First-principles data

With CCSD(T) with measured sublimation enthalpies, we obtain for the reaction MoO2Cl2(g) + 3/8 (CH3)2NNH2(g) → Mo(s) + 3/4 CO2(g) + 3/8 N2(g) + 2 HCl(g) + 1/2 H2O(g) a ΔH_rxn(298 K) of -0.26 eV.